First-principles data

- MoSeTe on BiClTe: HSE06 with a spin-orbit shift calculated lower sheet's gap 1.337 eV, calculated upper sheet's gap 1.592 eV
- GaSe/BiITe bilayer: HSE06 with a spin-orbit shift calculated lower sheet's gap 0.974 eV, calculated upper sheet's gap 2.983 eV